crystal  method  valence-band edge of the film above that of the substrate [eV]  conduction-band edge of the film above that of the substrate [eV]
MoTe2(0001) [P63/mmc]/SrN2O6(111) [Pa-3] heterostructure  r2SCAN+rVV10 with HSE06 band edges  4.52  -0.0490
LaYO3(110) [Pnma]/LiNbO2(0001) [P63/mmc] heterostructure  r2SCAN+rVV10 with HSE06 band edges  -3.08  0.918